{"compound": "platinum cobalt nickel silicide PtCoNi2Si8", "space_group": "R-3m", "system": "under 6 GPa", "method": "optB88-vdW", "density of states within about 0.4 eV of the Fermi level [states/eV per atom]": 0.218}
{"compound": "palladium selenide Pd3Se4", "space_group": "Fd-3m", "method": "MS2", "density of states within about 0.4 eV of the Fermi level [states/eV per atom]": 0.484}
{"compound": "platinum palladium selenide Pt5PdSe12", "space_group": "C2/m", "method": "r2SCAN+D3(BJ)", "density of states within about 0.4 eV of the Fermi level [states/eV per atom]": 0.198}
{"compound": "MgCu2SiS2TeSe", "space_group": "Cc", "method": "r2SCAN", "density of states within about 0.4 eV of the Fermi level [states/eV per atom]": 0.380}
{"compound": "Sn2C11Si", "space_group": "R3m", "method": "GFN1-xTB (tight binding)", "density of states within about 0.4 eV of the Fermi level [states/eV per atom]": 0.079}
{"compound": "FeAs3O7", "space_group": "C2221", "method": "rMS-RPBEl", "remark": "not the ground state", "density of states within about 0.4 eV of the Fermi level [states/eV per atom]": 0.233, "spin polarisation near the Fermi level [%]": -24.55, "largest spin moment on one atom [μB]": 1.098}
{"compound": "palladium platinum silicide PdPt3Si8", "space_group": "Pm-3m", "method": "r2SCAN", "remark": "doubtful", "density of states within about 0.4 eV of the Fermi level [states/eV per atom]": 0.260}
{"compound": "Fe-Co-In compound Fe5Co6In", "space_group": "Immm", "system": "under biaxial strain of -0.8% in the (001) plane", "method": "r2SCAN", "density of states within about 0.4 eV of the Fermi level [states/eV per atom]": 0.271, "spin polarisation near the Fermi level [%]": 6.13, "largest spin moment on one atom [μB]": 3.105, "energy relative to the unstrained cell [meV/atom]": 2.025, "mean in-plane stress, positive in tension [GPa]": -3.376}